| Formula | System | Functional | Remark | Bilayer energy minus that of the AcBbA BcCaB stacking order [meV per unit cell] |
|---|---|---|---|---|
| a bilayer of α-In2Se3 (fourfold side down) on α-In2Se3 (fourfold side up) midway between AcBbA BcCaB and AcBbA CaAbC stacking | at +2% biaxial strain, sites lettered from the bottom, anions in capitals | HSE06-D3(BJ) on r2SCAN+rVV10 geometries | not checked against measurements; a layer's own planes slip at some shifts, so it may keep its form only by symmetry; sensitive to the layer spacing, which this method didn't relax | 35.21 |